DFT results

intermetallic FeCu3Zn4 (No. 123); DFT-r2SCAN (remark: metallic, and in good metals electrons carry most of the heat); K/μ 2.83; longitudinal acoustic velocity 4.83 km s⁻¹; shear wave velocity 2.37 km s⁻¹; average sound velocity 2.66 km s⁻¹; Debye temperature (Θ_D) 341 K; minimal lattice thermal conductivity (k_min) 0.99 W/m·K
intermetallic Zr2Ni6Zn (No. 164); DFT-r2SCAN; free-carrier plasma energy without interband screening 3.65 eV; minimum unscreened ħω_p over polarizations 3.09 eV; lowest plasmon excitation energy 13.87 eV; −ε_1/ε_2 at 633 nm 0.18; opaque-surface solar absorptance α_sol 37 %; visible light transmittance of a 10 nm film 18 %
C4H7N3O2 (P21/c); r2SCAN+rVV10; electron band mass 6.20 mₑ
ZnCrY2As2O2 (No. 115); DFT-r2SCAN; N_4d(E_F) of Y in states/(eV·Y atom) 0.038; N_3d(E_F) of Cr in states/(eV·Cr atom) 0.62; N_3d(E_F) of Zn in states/(eV·Zn atom) 0.008; N_4s(E_F) of As in states/(eV·As atom) 0.010; N_4p(E_F) of As in states/(eV·As atom) 0.27; N_2p(E_F) of O in states/(eV·O atom) 0.014
lanthanum cerium copper silicide (LaCe2Cu4Si4) (No. 71); DFT-r2SCAN; ρλ along the worst axis 40.5 ×10⁻¹⁶ Ω m²
iridium boride (Ir5B4) (No. 194); DFT-r2SCAN; mean Bader basin volume V_Bader of Ir 15.3 Å3; mean Bader basin volume V_Bader of B 5.9 Å3
weberite Mn2Sb2O7; r2SCAN+U; ⟨q_Bader⟩(Mn) 1.57 e; ⟨q_Bader⟩(Sb) 3.12 e; ⟨q_Bader⟩(O) -1.34 e
intermetallic Zr3Rh2IrAl3 (No. 189); DFT-r2SCAN; 3p-projected electron count per Al site in the occupied bands 2.2; aluminum 3p band centre (filled states only, Fermi level at zero) -3.14 eV
rubidium lanthanum zinc fluoride (Rb2LaZn3F12) (No. 166); DFT-HSE06; calculated band gap in one spin channel 7.63 eV
strontium zinc bismuth hydride (SrZnBiH) (No. 156); DFT-r2SCAN; electron DOS effective mass 0.097 mₑ; effective conduction band density of states (300 K) 7.5e+17 cm⁻³; energy offset of the second conduction band from the first 1.30 eV; m_h 0.23 mₑ; valence-band density-of-states effective mass 0.49 mₑ; N_V (300 K) 8.6e+18 cm⁻³
intermetallic V3Ru3Pt2 (No. 47), ruthenium-99 Mössbauer spectra; DFT-r2SCAN; mean isomer shift δ with respect to metallic ruthenium -0.03 mm/s
intermetallic LaMg9Al2 (No. 141); DFT-r2SCAN; first-neighbor distance r(Mg–Al) 2.90 Å; first-neighbor distance r(La–Mg) 3.67 Å
Bi(HSO4)3 (P63); DFT-r2SCAN; ⟨q_Bader⟩(Bi) 2.30 e; ⟨q_Bader⟩(H) 0.66 e; ⟨q_Bader⟩(S) 4.08 e; ⟨q_Bader⟩(O) -1.38 e
intermetallic SrZnBi2 (No. 139); r2SCAN+rVV10; zz component of the Sr electric-field-gradient tensor in its principal axis system 0.86 ×10²¹ V/m²; EFG asymmetry parameter η at the Sr site 0.00; absolute value of the nuclear quadrupole coupling constant of strontium 6.36 MHz; highest Sr NQR frequency 1.06 MHz; zz component of the Zn electric-field-gradient tensor in its principal axis system -1.46 ×10²¹ V/m²; EFG asymmetry parameter η at the Zn site 0.00
scandium copper silicide (ScCu2Si3) (No. 12); DFT-r2SCAN; imaginary part of the dielectric constant due to interband transitions at 3 eV 18; imaginary part of the dielectric constant due to interband transitions at 5 eV 9.1
BaPtNpO6 (P312); DFT-r2SCAN; first-neighbor distance r(Pt–O) 2.02 Å; first-neighbor distance r(Np–O) 2.08 Å; first-neighbor distance r(Ba–O) 2.67 Å
RbAg2IrCl8 (P-1); DFT-HSE06; calculated E_g 0.00 eV
palladium selenide (PdSe) (No. 194); DFT-r2SCAN; first-neighbor distance r(Pd–Se) 2.64 Å
intermetallic Pd6CuZn (No. 123); DFT-r2SCAN; 4d-projected electron count per Pd site in the occupied bands 9.4; palladium 4d band centre (filled states only, Fermi level at zero) -2.67 eV; 3d-projected electron count per Cu site in the occupied bands 9.8; copper 3d band centre (filled states only, Fermi level at zero) -2.20 eV; 3d-projected electron count per Zn site in the occupied bands 10; zinc 3d band centre (filled states only, Fermi level at zero) -7.05 eV
intermetallic IrGaAl4 (No. 141); DFT-r2SCAN (remark: metallic, and in good metals electrons carry most of the heat); K/μ 2.01; longitudinal acoustic velocity 5.44 km s⁻¹; shear wave velocity 2.97 km s⁻¹; average sound velocity 3.32 km s⁻¹; Debye temperature (Θ_D) 380 K; minimal lattice thermal conductivity (k_min) 0.94 W/m·K
strontium lanthanum fluoride (SrLa2F8) (No. 8); DFT-HSE06; calculated E_g 9.01 eV
manganese cobalt phosphide (MnCoP2) (No. 26); DFT-r2SCAN; absolute value of the nuclear quadrupole coupling constant of cobalt 16.8 MHz; highest Co NQR frequency 3.52 MHz
Ag3Bi3GeS8 (R-3m); DFT-r2SCAN; hole effective mass in the ab plane 0.30 mₑ; effective mass of holes in the c direction 0.63 mₑ
intermetallic SrZn3Ga2 (No. 12); DFT-r2SCAN; imaginary part of the dielectric constant due to interband transitions at 0.5 eV 64; imaginary part of the dielectric constant due to interband transitions at 0.75 eV 33; imaginary part of the dielectric constant due to interband transitions at 1 eV 38; imaginary part of the dielectric constant due to interband transitions at 1.25 eV 31; imaginary part of the dielectric constant due to interband transitions at 1.5 eV 28; imaginary part of the dielectric constant due to interband transitions at 2 eV 24
CePI (No. 12); r2SCAN+rVV10; in-plane conduction-band effective mass 1.3 mₑ; electron DOS effective mass 2.5 mₑ; effective conduction band density of states (300 K) 1e+20 cm⁻³; energy difference from the first conduction band to the next with the same spin 0.25 eV; valence-band density-of-states effective mass 19 mₑ; N_V (300 K) 2.1e+21 cm⁻³
barium cobalt phosphide (BaCoP) (No. 64); DFT-r2SCAN; asymptotic Curie temperature -269 K
Rb2VO8P2 (No. 19); r2SCAN+U; formation enthalpy -2.56 eV/atom
magnesium iridium tin silicide (Mg4Ir2SnSi) (No. 187); DFT-r2SCAN; 3p-projected electron count per Si site in the occupied bands 3.4; silicon 3p band centre (filled states only, Fermi level at zero) -3.37 eV
zirconium manganese carbide (ZrMn2C2) (No. 164); DFT-r2SCAN; 4d-projected electron count per Zr site in the occupied bands 3.0; zirconium 4d band centre (filled states only, Fermi level at zero) -3.43 eV; 3d-projected electron count per Mn site in the occupied bands 5.7; manganese 3d band centre (filled states only, Fermi level at zero) -2.71 eV; 2p-projected electron count per C site in the occupied bands 3.4; carbon 2p band centre (filled states only, Fermi level at zero) -4.54 eV
ReBrCl6 (No. 15); r2SCAN+rVV10; formation enthalpy -0.66 eV/atom
intermetallic Ba6PdAg5 (No. 65); DFT-r2SCAN; absorption cross section per unit volume of a small sphere in water from 400 to 700 nm 18 μm²/μm³; absorption cross section per unit volume of a small sphere in water from 700 to 1350 nm 16 μm²/μm³
FeCuAtO6 (No. 102); r2SCAN+U; 2p-projected electron count per O site in the occupied bands 5.0; oxygen 2p band centre (filled states only, Fermi level at zero) -3.29 eV